Formula, Space group, Theory, Formation energy per atom [eV atom⁻¹]
NaBaBi, P-62m, DFT (r2SCAN), -0.97
orthorhombic sodium monophosphide (NaP), P212121, DFT (r2SCAN), -0.52